Calculations on O2 adsorbed on Ru(0001) precovered with 1.9 acac per nm² (1.59 nm² cell, acac: acetylacetonate) with optB88-vdW//rev-vdW-DF2 (remark: the same calculation in rev-vdW-DF2 missed its lab check on clean surfaces; an adsorbed state may be short-lived) yield an adsorption energy (negative if bound) of -2.54 eV.